| Compound | Case | Method | Remark | Result |
|---|---|---|---|---|
| a-SiO₂ surface, F surface density 4.1 nm⁻² | ligand transfer F* + Hhfac → hfac* + HF, which hands hfac to a top Si atom (originally bonded to 3 O and 1 F), 1.45 nm² cell | r²SCAN+rVV10 | one patch of a glass that a learned potential made | zero-point correction to the activation barrier (from the adsorbed state) -0.06 eV; zero-point correction to the transition-state energy (relative to the separated reactants) -0.05 eV; zero-point correction to the adsorption energy before reaction 0.02 eV; zero-point correction to the reaction energy (from the separated reactants to the separated products) -0.10 eV |
| adsorbate-free Si(100) reconstructed p(2×2) with buckled dimers | reaction SiMe3Cl → SiMe3* + Cl* (dissociative adsorption), 1.18 nm² cell | r²SCAN+rVV10 | - | zero-point correction to the activation barrier (from the adsorbed state) 0.01 eV; zero-point correction to the transition-state energy (relative to the separated reactants) 0.03 eV; zero-point correction to the adsorption energy before reaction 0.02 eV; zero-point correction to the reaction energy (from the separated reactants to the product) 0.04 eV |
| clean Si₀.₅Ge₀.₅(001)-(2×1) surface, pseudomorphically strained to Si (−2.0% strain) | reaction AsH3(g) → AsH2* + H* (dissociative adsorption) at the two atoms of one dimer (bare Si and bare Si), 2.36 nm² cell | r²SCAN+rVV10 | one random arrangement of the alloy | zero-point correction to the activation barrier (from the adsorbed state) -0.08 eV; zero-point correction to the transition-state energy (relative to the separated reactants) -0.01 eV; zero-point correction to the adsorption energy before reaction 0.07 eV; zero-point correction to the reaction energy (from the separated reactants to the product) 0.06 eV |